Simulation summary

With r2SCAN on r2SCAN+rVV10 geometries, we obtain for intact adsorbed MoCl5 on Ru(0001) surface with a 1/4 ML p(2×2) oxygen adlayer in hcp hollow sites (surface concentration Γ = 0.99 nm⁻²) (remark: at best metastable, as a reacted form is lower) a work function with the adsorbate of 6.36 eV. With LAK on r2SCAN geometries, we obtain for an O atom (bonded to 2 In, 1 Ga and 1 Zn; 3.30 Å from the defect) at an O vacancy holding one H (charge -1; as H on metal; the missing O was bonded to 1 Ga and 3 Zn; nearest metals Zn at 1.8 Å, Zn at 1.9 Å, Zn at 2.0 Å, Ga at 3.0 Å and In at 3.3 Å) in amorphous InGaZnO4 (remark: such values missed their lab check; a learned potential made the glass; it may ionize in a larger cell; metals trap two of the electrons, and in HSE06 such forms are almost never as stable as charge +1) a quadrupole coupling C_Q of ¹⁷O of 1.56 MHz. Calculations on the band of the bend of SiH bonded to Ge and two Si (2 modes per cell) at the reacting site after the step H* + H* → H2(g) (at two bonded surface atoms (Si-H and Ge-H)) on H-covered Si(110) (1.3 nm² cell) with rev-vdW-DF2 (remark: the product may have lower forms) yield a harmonic wavenumber (intensity-weighted mean) of 597 cm-1. Calculations on the etch step (*O)3Si(OH) + HCl(g) → (*O)2SiCl(OH) + *OH (HCl breaking the Si-O back bond) on amorphous SiO2 with a surface concentration of 1.4 free –OH sites/nm² (Si site with initial Si-O bond lengths of 1.62, 1.64, 1.64 and 1.66 Å, cleavage of the 1.66 Å bond, 1.45 nm² surface cell) with r2SCAN+rVV10 (remark: one patch of a glass that a learned potential made; one site of one small amorphous model; other bonds change too; the surface is metastable, as it has a lower form) yield a Si-Cl distance at the transition state (a bond that the reaction forms) of 2.61 Å, a O-H distance at the transition state (a bond that the reaction forms) of 1.02 Å, a Cl-H distance at the transition state (a bond that the reaction breaks) of 1.83 Å and a Si-O distance at the transition state (a bond that the reaction breaks) of 2.03 Å. Calculations on an interstitial hydrogen atom adjacent to an interstitial hydrogen atom in monoclinic HfO2 (P21/c, no. 14) (overall spin moment 0 μB when the defect charge is 0, 1 μB when it is -1) with hybrid DFT (HSE06) (remark: one charge is never the lowest (negative U); from an extrapolated curve; such values missed their lab check) yield a relaxation energy (charge -1, from the geometry of charge 0) of 1.13 eV.